Calculated properties

- wurtzite gallium mononitride (P63mc), Li_{Ga}-Be_{i} associate, charge +1, spin 1/2, about Cs symmetry, nucleus: Ga with 4 N at 1.93 to 1.95 Å, 1.95 Å from the atom with the most spin, mean of 2 alike: HSE06 nuclear quadrupole coupling constant (NQCC) of gallium-69 15.3 MHz, ηQ 0.24, local spin population from Voronoi analysis -0.007 electrons, s-orbital spin population in the atom's PAW sphere -0.006 electrons, Np↑ − Np↓ in the atom's PAW sphere -0.012 electrons, Nd↑ − Nd↓ in the atom's PAW sphere 0.009 electrons